First-principles data

the Pb$_3$S$_2$Se (100) surface (C2/m) (12.9 Å thin film) was studied in PBEsol, where its ionization potential (IP) equals 4.48 eV.
Within PBEsol, CrTi$_2$N$_3$ (Immm) is found to have an electronic density of states near the Fermi level (within about 0.2 eV) of 0.367 states/eV per atom, a spin polarization around the Fermi energy of -19.95 % and a maximum spin magnetic moment on a single atom of 2.033 μ_B.
the Al$_4$Ni$_3$ (001) surface (C2/m) (9.0 Å thin film) was studied in PBEsol, where its surface energy σ equals 1.62 J/m².
The (100) surface of InGa2As3 (Imm2) (6.1 Å film) was studied in LDA, where its ionization potential (IP) equals 5.16 eV.
the CoIrSi$_2$ (100) surface (P2$_1$) (9.2 Å thin film) was studied in PBE, where its vacuum work function equals 4.79 eV.
the Zn$_3$SnMg$_2$S$_3$Se$_3$ (10$\bar{1}$0) surface (P31m) (12.1 Å thin film) was studied in PBE, where its mean distance to the closest neighbouring atom equals 2.435 Å, its slab thickness d between the centres of the outermost atoms equals 11.39 Å and its separation of the closest pair of atoms equals 2.295 Å.
Within PBE, Pd$_3$TaTi$_2$Si$_2$Ge (Pm) is found to have an electronic density of states near the Fermi level (within about 0.4 eV) of 0.595 states/eV per atom.
HPbOCl (Pnma) was studied in HSE06@PBE, where its theoretical largest energy gap near the Fermi level equals 4.332 eV and its theoretical energy gap between occupied and unoccupied states equals 4.332 eV.